Within LAK on r2SCAN geometries, an O atom (bonded to 3 In and 1 Ga; 2.82 Å from the defect) at an O vacancy (charge +2; the missing O was bonded to 4 In; nearest metals In at 2.3 Å, In at 2.4 Å, In at 2.6 Å, In at 2.7 Å and Ga at 3.3 Å) in non-crystalline In–Ga–Zn oxide with [In]:[Ga]:[Zn] = 3:2:1 (remark: such values missed their lab check; a learned potential made the glass; the structure isn't a minimum in HSE06) is found to have a ¹⁷O quadrupole coupling constant (C_Q) of 1.97 MHz.
Within r2SCAN with semicore states, an O atom (bonded to 3 Ga at 1.85 to 1.96 Å) in non-crystalline Ga-Zn oxide of metal composition Ga:Zn = 2:1 (defect-free, quenched sample 6) (remark: such values missed their lab check; a learned potential made the glass) is found to have a ¹⁷O quadrupole coupling constant (C_Q) of 4.41 MHz.